Re2WMoTe8 [No. 6]
functional: PBE+D3(BJ)
min. Te–1NN distance: 2.657 angstrom
distance from Te to its farthest first-shell neighbor: 2.814 angstrom